First-principles data

We ran r2SCAN+rVV10 on a loss peak (mostly the symmetric Si-H stretch of SiH2 bonded to Ge and Si) in the infrared difference spectrum (after less before, reacting groups only, field normal to the surface, 20 cm-1 line width) of the step SiH2* → SiH* + H* (bridging neighbouring atoms of two dimers in one row (Si and Ge)) on otherwise pristine 2×1-reconstructed silicon (001) surface (lateral cell size 2.4 nm²) (remark: the product may have lower forms) and found that its harmonic vibrational frequency is 2154 cm-1.
We ran r2SCAN+rVV10 on the band of the bend of OH bonded to two Al (the highest in wavenumber of 3 such; 3 modes per cell) at the reacting site before the step O-H* + SiMe3(NMe2) → O-SiMe3* + HNMe2 on hydroxylated α-Al2O3(0001) with a bridging OH density of 15.3 nm⁻² (lateral cell size 1.4 nm²) (remark: such values missed their lab check in r2SCAN+rVV10) and found that its intensity-weighted average harmonic wavenumber is 923 cm-1 and its vibrational wavenumber in the harmonic approximation with hydrogen exchanged for deuterium is 692 cm-1.
When the band of the torsion of OH bonded to Si (the lower in wavenumber of 2 such; 2 modes per cell) at the reacting site after the step O-SiHCl2* + H2O → O-SiHCl(OH)* + HCl (earlier: SiHCl3 binds at O-H and loses Cl as HCl) on amorphous SiO2 surface model (OH coverage = 4.1 nm⁻²) (lateral cell size 1.5 nm²) is calculated with DFT-PBEsol (remark: such values missed their lab check in r2SCAN+rVV10; one small patch, and a learned potential made the glass; the product may have lower forms; less sure, as it couples to atoms that were held), the intensity-weighted average harmonic wavenumber is 672 cm-1.
We ran r2SCAN+rVV10 on the band of the bend of NH bonded to two Si (mixed with the antisymmetric Si-N stretch of NH bonded to two Si; the higher in wavenumber of 2 such; 9 modes per cell) on β-Si3N4(0001) with surface densities of 6.0 nm⁻² for NH2 and 6.0 nm⁻² for NH (lateral cell size 1.5 nm²) (remark: such values missed their lab check in r2SCAN+rVV10) and found that its intensity-weighted average harmonic wavenumber is 1212 cm-1 and its vibrational wavenumber in the harmonic approximation with hydrogen exchanged for deuterium is 1043 cm-1.
When interstitial O neighboring interstitial O (O_i–O_i) in 4H-SiC (4H polytype, charge 0, Cs symmetry, local vibrational mode: the 4th highest of 4, mainly a stretch of Si-O, in a phonon gap) is calculated with DFT-r2SCAN (remark: its lab check passed, but had no case like this), the harmonic frequency is 693 cm-1 and the harmonic vibrational wavenumber after ¹⁶O → ¹⁸O substitution of both defect O atoms is 680 cm-1.
We ran RPBE at r2SCAN's lattice on a Sc-on-Al substitution neighboring interstitial H (Sc_Al–H_i) in wurtzite AlN (charge +1, Cs symmetry, local vibrational mode: the 3rd highest of 3, a bend or wag of H across its bond to N) and found that its harmonic frequency is 947 cm-1.
When the band of the antisymmetric C-H stretch of CH3 bonded to C (2 modes per cell) at the reacting site after the step O-H* + ZnEt2 → O-ZnEt* + C2H6 on hydroxylated monoclinic HfO2(-111), with 2.3 terminal OH and 2.3 bridging OH per nm² (1.3 nm² cell) is calculated with r2SCAN+rVV10 (remark: such values missed their lab check in r2SCAN+rVV10; the product may have lower forms), the intensity-weighted average harmonic wavenumber is 3036 cm-1, the anharmonicity-corrected wavenumber (Morse model) is 2904 cm-1 and the vibrational wavenumber in the harmonic approximation with hydrogen exchanged for deuterium is 2246 cm-1.
When gaseous FeCl2⁻ (quartet, anion of: iron dichloride) is calculated with ωB97X-D3(BJ), the harmonic vibrational wavenumber (mode 1 of 4, in increasing order) is 100 cm-1, the harmonic vibrational wavenumber (mode 2 of 4, in increasing order) is 100 cm-1, the harmonic vibrational wavenumber (mode 3 of 4, in increasing order) is 283 cm-1 and the harmonic vibrational wavenumber (mode 4 of 4, in increasing order) is 400 cm-1.
We ran r2SCAN+rVV10 on the band of the bend of CH bonded to two C and Ru (mixed with the bend of NH bonded to C and Ru; the 3rd highest in wavenumber of 7 such; one mode per cell) at the reacting site after the step aniline → NHPh* + H* (aniline dissociates at a bond to H) on bare Ru(0001) (1.0 nm² cell) (remark: such values missed their lab check in r2SCAN+rVV10; the product may have lower forms) and found that its harmonic vibrational frequency is 1296 cm-1 and its vibrational wavenumber in the harmonic approximation with hydrogen exchanged for deuterium is 1017 cm-1.
We ran r2SCAN+rVV10 on the band of the bend of AsH bonded to Al and C (the higher in wavenumber of 2 such; one mode per cell) at the reacting site after the step AsH2C(CH3)3(g) → AsHC(CH3)3* + H* (at two bonded surface atoms (bare Al and bare As)) on clean AlAs(110) (lateral cell size 1.4 nm²) (remark: the product may have lower forms) and found that its harmonic vibrational frequency is 729 cm-1 and its vibrational wavenumber in the harmonic approximation with hydrogen exchanged for deuterium is 527 cm-1.
We ran RPBE at r2SCAN's lattice on a Hf-on-Zr substitution neighboring interstitial H (Hf_Zr–H_i) in m-ZrO2 (charge -1, C1 symmetry, local vibrational mode: the 3rd highest of 3) and found that its harmonic frequency is 938 cm-1.
We ran HSE06 at r2SCAN's lattice on a N-on-O substitution neighboring interstitial H (N_O–H_i) in zircon-type HfSiO4 (charge +2, C1 symmetry, local vibrational mode: the 2nd highest of 4, a bend or wag of H across its bond to N) and found that its harmonic frequency is 1461 cm-1.
We ran DFT-PBEsol on the band of the Ge-O stretch of O bonded to Ge and Hf (mixed with the Hf-O stretch of O bonded to Ge and Hf; one mode per cell) at the reacting site after the step O-H* + HfCl4 → O-HfCl3* + HCl on 2×1-reconstructed (100) face of germanium with each row consisting of identically oriented OH–Ge–Ge–H dimers (lateral cell size 1.3 nm²) (remark: the product may have lower forms) and found that its harmonic vibrational frequency is 448 cm-1.
When a N-on-O substitution (N_O) in monoclinic HfZrO4 (No. 7) (polar orthorhombic phase, Hf and Zr in alternate (001) planes, charge +1, at a 3-fold site of O, C1 symmetry, local vibrational mode: the only one) is calculated with HSE06 at r2SCAN's lattice (remark: its lab check passed, but had no case like this; may lie within the host's longitudinal optical band), the harmonic frequency is 857 cm-1.
When gaseous TeO2Br (name: bromodioxotellurium) is calculated with ωB97X-D3(BJ), the harmonic vibrational wavenumber (mode 1 of 6, in increasing order) is 155 cm-1, the harmonic vibrational wavenumber (mode 2 of 6, in increasing order) is 182 cm-1, the harmonic vibrational wavenumber (mode 3 of 6, in increasing order) is 245 cm-1, the harmonic vibrational wavenumber (mode 4 of 6, in increasing order) is 282 cm-1, the harmonic vibrational wavenumber (mode 5 of 6, in increasing order) is 664 cm-1 and the harmonic vibrational wavenumber (mode 6 of 6, in increasing order) is 834 cm-1.
When a N-on-O substitution neighboring interstitial H (N_O–H_i) in wurtzite ZnO (charge 0, Cs symmetry, local vibrational mode: the highest of 3, mainly a stretch of N-H) is calculated with DFT-r2SCAN, the harmonic frequency is 3300 cm-1, the ω_harm (defect H → D) is 2412 cm-1 and the harmonic LVM frequency (defect nitrogen as ¹⁵N instead of ¹⁴N) is 3293 cm-1.